[r²SCAN] Ba2IrGa7 (No. 115): density = 7.28 g/cm3
[r²SCAN] Ba2Pd4GeAs3 (No. 115): DOS(E_F) = 0.56 per eV per atom
[r²SCAN] NaLiHgO2 (P3m1): conduction-band effective mass = 0.22 m_e
[r²SCAN] SrAu2In (No. 194): average Sr Bader charge = 1.44 e, average Au Bader charge = -0.94 e, average In Bader charge = 0.43 e